BaCuScTeSe2 (space group Cmcm)
functional: HSE06 with spin–orbit coupling
intrinsic a-axis conductivity normalised by the relaxation time τ at 600 K: 0.00086 ×10¹⁸ per Ω m s
intrinsic a-axis conductivity normalised by the relaxation time τ at 900 K: 0.032 ×10¹⁸ per Ω m s
intrinsic b-axis conductivity per unit relaxation time (σ$_{b}$/τ) at T = 600 K: 0.00015 ×10¹⁸ per Ω m s
intrinsic b-axis conductivity per unit relaxation time (σ$_{b}$/τ) at T = 900 K: 0.0051 ×10¹⁸ per Ω m s
undoped conductivity σ along lattice vector c divided by scattering time τ at 600 K: 0.00041 ×10¹⁸ per Ω m s
undoped conductivity σ along lattice vector c divided by scattering time τ at 900 K: 0.015 ×10¹⁸ per Ω m s

ordered W$_{0.25}$Mo$_{0.75}$Te$_{0.5}$Se$_{1.5}$ (space group P3m1), 600 K
functional: r2SCAN+rVV10
phonon frequency below which 50% of the heat is carried: 65 cm⁻¹
phonon frequency below which 90% of the heat is carried: 118 cm⁻¹